Calculations on the tetragonal GeO2 (100)/cubic CdTe (110) heterojunction with r2SCAN+rVV10 with HSE06 band edges yield a valence-band offset (GeO2 minus CdTe) of -3.76 eV and a conduction-band offset (GeO2 minus CdTe) of -1.31 eV.
With HSE, we obtain for I-42d ZnSnP2(110) on I-42d ZnGeAs2(110) (remark: not checked against measurements) a valence-band offset (ZnSnP2 minus ZnGeAs2) of -0.40 eV and a conduction-band offset (ZnSnP2 minus ZnGeAs2) of 0.28 eV.
Calculations on the orthorhombic FeP2 (101)/tetragonal Pb2ZrTiO6 (110) [perovskite (100)] heterojunction with r2SCAN+rVV10 with HSE06 band edges yield a valence-band offset (FeP2 minus Pb2ZrTiO6) of 1.45 eV.
With r2SCAN+rVV10 with HSE06 band edges, we obtain for the sulvanite-type Cu3VSe4 (100)/orthorhombic BaTiO3 (100) heterojunction a valence-band offset (Cu3VSe4 minus BaTiO3) of 0.30 eV and a conduction-band offset (Cu3VSe4 minus BaTiO3) of -1.51 eV.
Calculations on the chalcopyrite MgGeAs2 (110)/tetragonal AlInP2 (112) [zincblende (110)] heterojunction, fit 2 with HSE (remark: not checked against measurements) yield a valence-band offset (MgGeAs2 minus AlInP2) of 0.32 eV and a conduction-band offset (MgGeAs2 minus AlInP2) of -0.33 eV.
With r2SCAN+rVV10 with HSE06 band edges, we obtain for R-3 CaPtF6(01-12) on Fm-3m Xe(111) a valence-band offset (CaPtF6 minus Xe) of -1.10 eV and a conduction-band offset (CaPtF6 minus Xe) of -3.43 eV.
With r2SCAN+rVV10 with HSE06 band edges, we obtain for the tetragonal AgAlSe2 (101)/tetragonal AlInAs2 (100) [zincblende (110)] heterojunction a valence-band offset (AgAlSe2 minus AlInAs2) of -0.66 eV and a conduction-band offset (AgAlSe2 minus AlInAs2) of 0.26 eV.
With r2SCAN+rVV10 with dielectric-dependent hybrid r2SCAN band edges, we obtain for the cubic CuI (110)/tetragonal AlInAs2 (100) [zincblende (110)] heterojunction (remark: not checked against measurements) a valence-band offset (CuI minus AlInAs2) of -0.36 eV and a conduction-band offset (CuI minus AlInAs2) of 0.98 eV.
With r2SCAN+rVV10 with HSE06 band edges, we obtain for the cubic CuCl (110)/trigonal TiS2 (0001) heterojunction a valence-band offset (CuCl minus TiS2) of -0.73 eV and a conduction-band offset (CuCl minus TiS2) of 1.02 eV.
Calculations on the tetragonal Th2N2Te (101)/orthorhombic La4O4Se3 (100) heterojunction with r2SCAN+rVV10 with HSE06 band edges yield a valence-band offset (Th2N2Te minus La4O4Se3) of 1.21 eV and a conduction-band offset (Th2N2Te minus La4O4Se3) of 1.03 eV.
Calculations on the cubic MgSe (100)/tetragonal AgAlSe2 (101) heterojunction with r2SCAN+rVV10 with HSE06 band edges yield a valence-band offset (MgSe minus AgAlSe2) of 0.10 eV and a conduction-band offset (MgSe minus AgAlSe2) of 0.32 eV.
Calculations on the monoclinic As2Te3 (100)/hexagonal MoSe2 (0001) heterojunction with r2SCAN+rVV10 with HSE06 band edges yield a valence-band offset (As2Te3 minus MoSe2) of 0.48 eV and a conduction-band offset (As2Te3 minus MoSe2) of -0.25 eV.